r2SCAN meta-GGA predicts that orthorhombic Ag₂TeS [Cmc2₁] has an E_form of -0.05 eV/atom.
r2SCAN meta-GGA gives trigonal ZnHgTe₂ [P3m1] an E_form of -0.35 eV/atom.
optB88-vdW gives Ca2AuN [R3m] (remark: doubtful: it includes the strain energy of another functional's geometry) an E_form of -1.13 eV/atom.
LAK predicts that Zn7Al [Fm-3m] has an E_form of 0.05 eV/atom.